Computed values

DFT-LDA gives MgIrZn2 in I-4m2 (remark: doubtful: it includes the strain energy of another functional's geometry) an enthalpy of formation of -0.25 eV atom⁻¹.
SevenNet-0 (machine-learned potential) gives NaHfZr2O6 in Cm an enthalpy of formation of -3.03 eV atom⁻¹.
MACE-MPA-0 (machine-learned potential) gives Ca3S5O in Imm2 an enthalpy of formation of -1.47 eV atom⁻¹.
DFT-LDA predicts that Cu2SiS3 in Cmc21 (remark: doubtful: it includes the strain energy of another functional's geometry) has an enthalpy of formation of -0.54 eV atom⁻¹.
GGA-PBEsol predicts that KAg3ZrSe3S in R3m has an enthalpy of formation of -0.73 eV atom⁻¹.
GGA-PBEsol gives Zr3Pd2Pt2As4 in Fmm2 an enthalpy of formation of -0.77 eV atom⁻¹.
HSE predicts that MgB7 in Imma (remark: doubtful: it includes the strain energy of another functional's geometry) has an enthalpy of formation of -0.15 eV atom⁻¹.
revTPSS gives Hf5Ti2C3N4 in R3m (remark: doubtful: it includes the strain energy of another functional's geometry) an enthalpy of formation of -1.51 eV atom⁻¹.
r2SCAN+SOC predicts that Ti2HfMoC4 in C2/m (remark: doubtful: it includes the strain energy of another functional's geometry) has an enthalpy of formation of -0.81 eV atom⁻¹.
rev-vdW-DF2 gives Pd4Se3S5 in P3m1 (remark: doubtful: it includes the strain energy of another functional's geometry) an enthalpy of formation of -0.32 eV atom⁻¹.
PET-OMat-S (machine-learned potential) gives Li6NCl3 in P-3m1 an enthalpy of formation of -1.35 eV atom⁻¹.
GGA-PBEsol predicts that Mg6Ir2Rh in P-3m1 has an enthalpy of formation of -0.28 eV atom⁻¹.
GGA-PBEsol predicts that PdTi2Ge2 in P4/mbm has an enthalpy of formation of -0.68 eV atom⁻¹.
TM predicts that HfTi3C2N2 in R3m (remark: doubtful: it includes the strain energy of another functional's geometry) has an enthalpy of formation of -1.42 eV atom⁻¹.
MACE-MPA-0 (machine-learned potential) gives Nb4Ru in C2/m an enthalpy of formation of -0.12 eV atom⁻¹.
rVV10 predicts that Sc4Pd4SnPb in P4/m (remark: doubtful: it includes the strain energy of another functional's geometry) has an enthalpy of formation of -0.78 eV atom⁻¹.
r2SCAN+D3(BJ)-ATM gives Zr2TiGaC in Cmcm an enthalpy of formation of -0.76 eV atom⁻¹.
rev-vdW-DF2 predicts that a two-dimensional (2D) nanosheet of TaSnS4 in P21/m (layer count 1) (remark: doubtful: it includes the strain energy of another functional's geometry) has an enthalpy of formation of -0.70 eV atom⁻¹.
PET-OMAD-S (machine-learned potential) gives Sc5GeSe3S2 in Cm an enthalpy of formation of -1.69 eV atom⁻¹.
r2SCAN+D3(BJ) predicts that Mg3Y3Rh2Zn in P-62m has an enthalpy of formation of -0.53 eV atom⁻¹.
GGA-PBEsol gives CoNi3Pt4 in I4/mmm an enthalpy of formation of -0.08 eV atom⁻¹.
vdW-DF3-opt2 gives HfZrNbS6 in P312 (remark: doubtful: it includes the strain energy of another functional's geometry) an enthalpy of formation of -1.51 eV atom⁻¹.
HSE predicts that Ge3Sn3Si2 in Cm (remark: doubtful: it includes the strain energy of another functional's geometry) has an enthalpy of formation of 0.07 eV atom⁻¹.
optPBE-vdW predicts that GaB4As2P2Sb in P1 (remark: doubtful: it includes the strain energy of another functional's geometry) has an enthalpy of formation of -0.04 eV atom⁻¹.
vdW-DF2 gives Pd8SbSe2 in C2/m (remark: doubtful: it includes the strain energy of another functional's geometry) an enthalpy of formation of 0.05 eV atom⁻¹.
GGA-PBEsol predicts that Cu2NiIn in Cmcm has an enthalpy of formation of -0.07 eV atom⁻¹.
GGA-PBEsol gives LiZrCu2Au2 in Imm2 an enthalpy of formation of -0.24 eV atom⁻¹.
DFT-LDA gives Sb2Te3Se2 in Cm an enthalpy of formation of 0.02 eV atom⁻¹.
PET-OMat-S (machine-learned potential) gives Pt4TiSi3 in Cmm2 (remark: doubtful: the cells may differ in a second way, such as a distortion that only some of them made, so their differences needn't come from the stated change) an enthalpy of formation of -0.59 eV atom⁻¹.
SCAN+rVV10 predicts that FeNb2O6 in C2/m (remark: doubtful: it includes the strain energy of another functional's geometry) has an enthalpy of formation of -2.64 eV atom⁻¹.
PET-OMAD-S (machine-learned potential) gives MgPb7Se4S4 in Cm an enthalpy of formation of -0.62 eV atom⁻¹.
r²SCAN predicts that Rb3TiCl6 in R-3 has an enthalpy of formation of -2.15 eV atom⁻¹.